DFT results

DFT-PBEsol run on rhombohedral Al4C3, +1% biaxial strain in the (0001) plane finished: ε⊥ (normal to the (0001) plane) = -0.292 %
DFT-r2SCAN run on D022 TiAl3 (remark: doubtful) finished: direction-averaged Drude plasma frequency = 4.414 eV, ωp (basal plane) = 4.546 eV, c-axis Drude plasma frequency = 4.135 eV, c-axis resistivity–mean free path product = 15.13 10⁻¹⁶ Ω m²
LDA (VWN) run on beta-Li3Sb, +3.6% shear strain between [001] and [110] (remark: doubtful: differences from other cells or methods may come from unequal k-meshes, smearings or other settings) finished: electron effective mass m* = 0.37 m₀
DFT-PBEsol run on rock-salt ScSb (Fm-3m, No. 225) finished: λep = 0.115, electron MFP at 300 K = 25.71 nm
PET-OMAD-S (machine-learned potential) run on A15 Mo3Si finished: longitudinal sound velocity vl (polycrystalline) = 6.860 km s⁻¹, aggregate shear-wave velocity VS = 3.868 km s⁻¹, Debye temperature from elastic wave velocities = 527.2 K; vs observed: Debye temperature = 450 K
DFT-PBEsol run on ScInN2 (P3m1, No. 156), -2% biaxial strain in the (0001) plane finished: arithmetic mean of the Voigt and Reuss shear moduli = 46.47 GPa, Hill-averaged Young's modulus = 126.7 GPa, elastic stiffness coefficient c11 = 236.2 GPa, elastic stiffness coefficient c12 = 134.8 GPa, elastic stiffness coefficient c13 = 112.9 GPa
DFT-PBEsol run on CSi3 (P3m1) finished: lowest q = 0 optical phonon frequency ν_opt (minus sign if imaginary) = 52.70 cm⁻¹
DFT (LDA) run on TiCu2Ga (Fm-3m, No. 225) finished: average volume per atom = 12.7 Å³ per atom
AM05 run on Cd2SSe (P-4m2, No. 115), -1% uniaxial strain along [001] finished: electron effective mass m* = 0.08 m₀
MACE-MPA-0 (machine-learned potential) run on LaNi2Si2 (I4/mmm, No. 139) finished: average volume per atom = 16.5 Å³ per atom
PBE+D3(BJ) run on 2H-SnS2, at 0.5 GPa finished: compression modulus = 41 GPa; vs observed: SnS2 (berndtite, P-3m1): bulk modulus = 29 GPa (single crystal, isothermal, linear P-V fit to 5 GPa, static compression)
HSE06@PBE run on B2AsSb (R3m, No. 160), at 4 GPa finished: computed energy gap = 1.20 eV